formula	symmetry	method	highest magnetic moment on any atom [μ_B]	saturation magnetisation μ_0M_s [T]	absolute DOS spin polarization at E_F [%]	FM stabilisation energy against the most favourable competing order [meV per magnetic atom]
MnCo5Zn4	P4/mmm	r²SCAN	2.91	0.33	31	-52
FePd5As	P4/mmm	r²SCAN	3.66	0.00	0.00	-42.3